{"compound": "triclinic C₁₄H₁₂CoN₂O₁₀", "space_group": "No. 2", "method": "r2SCAN+rVV10", "net moment [μB/atom]": 0.1}
{"compound": "CrFe4Al3", "space_group": "P4/mmm", "method": "r2SCAN", "net moment [μB/atom]": 0.0}
{"compound": "monoclinic MnSeO₃", "space_group": "No. 14", "method": "r2SCAN+U", "net moment [μB/atom]": 0.0}
{"compound": "triclinic K₇Ag₃O₈", "space_group": "No. 1", "method": "r2SCAN", "net moment [μB/atom]": 0.0}
{"compound": "monoclinic Tl₂ZnPu₃O₁₂", "space_group": "No. 12", "method": "r2SCAN", "net moment [μB/atom]": 0.0}
{"compound": "KYbGeSe4", "space_group": "P21", "method": "r2SCAN+rVV10", "net moment [μB/atom]": 0.0}
{"compound": "orthorhombic Ba₂InTiSe₅", "space_group": "No. 36", "method": "r2SCAN+rVV10", "net moment [μB/atom]": 0.0}
{"compound": "triclinic Hg₂RhF₈", "space_group": "No. 2", "method": "r2SCAN", "net moment [μB/atom]": 0.1}
{"compound": "orthorhombic Zr₆Co₅Ru", "space_group": "No. 65", "method": "r2SCAN", "net moment [μB/atom]": 0.4}
{"compound": "orthorhombic LaCoGe₂", "space_group": "No. 65", "method": "r2SCAN", "net moment [μB/atom]": 0.0}
{"compound": "monoclinic CeHg₂In₃Br₆", "space_group": "No. 12", "method": "r2SCAN+U", "net moment [μB/atom]": 0.1}
{"compound": "monoclinic C₁₀H₁₄CuO₄", "space_group": "No. 14", "method": "r2SCAN+rVV10", "net moment [μB/atom]": 0.0}
{"compound": "triclinic NaTi₈O₁₃", "space_group": "No. 1", "method": "r2SCAN+U", "net moment [μB/atom]": 0.0}
{"compound": "monoclinic CaMn₅Br₁₂", "space_group": "No. 12", "method": "r2SCAN+U+rVV10", "net moment [μB/atom]": 0.3}
{"compound": "orthorhombic Rb₃K₄O₄", "space_group": "No. 38", "method": "r2SCAN", "net moment [μB/atom]": 0.1}
{"compound": "Ca2Rh3O8", "space_group": "C2/m", "method": "r2SCAN", "net moment [μB/atom]": 0.0}
{"compound": "trigonal KCaNpBr₆", "space_group": "No. 163", "method": "r2SCAN+rVV10", "net moment [μB/atom]": 0.0}
{"compound": "Fe2PdPt9", "space_group": "P4/mmm", "method": "r2SCAN", "net moment [μB/atom]": 0.8}
{"compound": "triclinic TlRuH₂Cl₈", "space_group": "No. 2", "method": "r2SCAN+rVV10", "net moment [μB/atom]": 0.0}
{"compound": "trigonal Li₃AmSb₂", "space_group": "No. 164", "method": "r2SCAN", "net moment [μB/atom]": 0.0}
{"compound": "C10H10CoN12O2", "space_group": "P21/c", "method": "r2SCAN+rVV10", "net moment [μB/atom]": 0.1}
{"compound": "tetragonal MgNiAu₆", "space_group": "No. 123", "method": "r2SCAN", "net moment [μB/atom]": 0.0}
{"compound": "K3Ca2UO6", "space_group": "C2/m", "method": "r2SCAN+U", "net moment [μB/atom]": 0.1}
{"compound": "tetragonal VCoPt₂", "space_group": "No. 123", "method": "r2SCAN", "net moment [μB/atom]": 0.0}